Computed values

DFT (r2SCAN) run on calcite-type AlBO3 in R-3c, Si substituting for Al, 1 in 8 finished: computed widest gap near the Fermi level = 4.584 eV, computed gap between filled and empty levels = 0.909 eV
PBEsol+D3(BJ) run on tetragonal ordered CsCl0.5Br0.5 in P4/mmm, #123, S substituting for Br, biaxial ε∥ = +1.2% on (001), 25% S finished: computed widest gap near the Fermi level = 3.614 eV, computed gap between filled and empty levels = 0.000 eV